Y<sub>3</sub>AlN<sub>4</sub> [P3m1], in the In<sub>3</sub>AlN<sub>4</sub> lattice by LDA → theoretical smallest direct gap 2.664 eV
Ba3ZrSn2O9 [Cmmm] by PBE → theoretical band gap 2.26 eV
TiTa2CN2 [P-6m2] by PET-OMat-S (machine-learned potential) → bulk modulus 283 GPa
KCo<sub>2</sub>Zn<sub>9</sub> [P6/mmm], pressure: 6 GPa by LDA → density of states within about 0.4 eV of the Fermi level 0.654 states/eV per atom